First-principles data

## Pd$_{2}$S$_{3}$ in Pmmn, no. 59, 2D sheet, 2 layers
r2SCAN+D3(BJ) results
cleaving energy: 0.32 J m-2

## zirconium(IV) sulfide in R$\bar{3}$m, no. 166, 2D sheet, 3 layers
r2SCAN+D3(BJ)-ATM results
cleaving energy: 0.26 J m-2

## HfSSe in Cm, no. 8, 2D sheet, 1 layer
HSE06+D3 results
cleaving energy: 0.24 J m-2

## HRhS$_{2}$ in Pmn2$_{1}$, no. 31, 2D sheet, 2 layers
DFT (LDA) results
cleaving energy: 0.37 J m-2

## VSe2 in Cmce, sheet, 1 layer
rVV10 results
cleaving energy: 0.43 J m-2

## ordered GaSe$_{0.75}$S$_{0.25}$ in C2/m, no. 12, 2D sheet, 3 layers
r2SCAN+D3(BJ) results
cleaving energy: 0.28 J m-2

## PH$_{4}$I in P4/nmm, no. 129, 2D sheet, 2 layers
MACE-MPA-0+D3(BJ) (machine-learned potential) results
cleaving energy: 0.54 J m-2

## GaYI in P$\bar{3}$m1, no. 164, 2D sheet, 2 layers
rVV10 results
cleaving energy: 0.32 J m-2

## Sn$_{3}$TiS$_{3}$Se$_{5}$ in Pm, no. 6, 2D sheet, 2 layers
r2SCAN+D3(BJ) results
cleaving energy: 0.33 J m-2

## Zr3TiS8 in R-3m, sheet, 3 layers
rVV10 results
cleaving energy: 0.37 J m-2

## CuTeSeCl in P2$_{1}$/c, no. 14, 2D sheet, 1 layer
rVV10 results
cleaving energy: 0.40 J m-2

## monoclinic vanadium ditelluride in C2/m, no. 12, 2D sheet, 1 layer
r2SCAN+D3(BJ) results
cleaving energy: 0.46 J m-2

## IrPS3Se in C2/m, sheet, 1 layer
HSE06+D3 results
cleaving energy: 0.25 J m-2

## HfTeSe4 in C2/m, sheet, 2 layers
r2SCAN+D3(BJ) results
cleaving energy: 0.33 J m-2

## BiSF in Pnma, no. 62, 2D sheet, 1 layer
rVV10 results
cleaving energy: 0.77 J m-2

## MoSSe in R3m, no. 160, 2D sheet, 1 layer
optB88-vdW results
cleaving energy: 0.43 J m-2

## Te$_{2}$Se in P6$_{3}$mc, no. 186, 2D sheet, 4 layers
r2SCAN+D4 results
cleaving energy: 0.34 J m-2

## HfTe in P4/nmm, sheet, 2 layers
rVV10 results
cleaving energy: 0.61 J m-2

## Re2SSe2Te in P-1, nanosheet, layer count 2
rVV10 results
cleaving energy: 0.45 J m-2

## ZrSeTe in P6$_{3}$mc, no. 186, 2D sheet, 5 layers
r2SCAN+D3(BJ) results
cleaving energy: 0.34 J m-2

## ordered Sn$_{0.5}$Ge$_{0.5}$S$_{0.75}$Se$_{1.25}$ in Pm, no. 6, 2D sheet, 3 layers
rVV10 results
cleaving energy: 0.40 J m-2

## Sn$_{3}$Se$_{3}$S in P2$_{1}$/m, no. 11, 2D sheet, 1 layer
rVV10 results
cleaving energy: 0.62 J m-2

## Sn3TeSe8 in R-3m, sheet, 2 layers
rVV10 results
cleaving energy: 0.38 J m-2

## NbCo2Te3 in P21/m, sheet, 2 layers
rVV10 results
cleaving energy: 0.50 J m-2